Calculated properties

The reaction O-La(iPrCp)2* + H2O + H2O → O-La(iPrCp)(OH)* + iPrCpH + H2O (co-reactant's ligand exchange; following O-H* + La(iPrCp)3 → O-La(iPrCp)2* + iPrCpH; the grafted La is bonded to two O and two OH of the surface) on α-cristobalite SiO2(101) surface with 4.9 single silanol groups/nm² (1.63 nm² cell) was studied in r²SCAN+rVV10, where its length of the new La-O bond in the product equals 2.24 Å.